According to RPBE, W diffusion along the Σ5 (001) twist grain boundary in fcc Rh (remark: the same calculation in r2SCAN missed its lab check) has an E_segr vs the solute in its ground-state site in bulk Rh (<0 = bound) of -0.15 eV.